r2SCAN+rVV10 run on Eu3Bi2S4F4 (I4/mmm) finished: formation energy from the elements = -2.54 eV/atom
the study of doping limits (r2SCAN, against HSE06's band edges) run on spinel ZnGa2O4 (Fd-3m) finished: E_C − E_F at the n-type doping limit = -0.43 eV, Fermi-level limit for hole doping, measured upward from the top of the valence band = 2.04 eV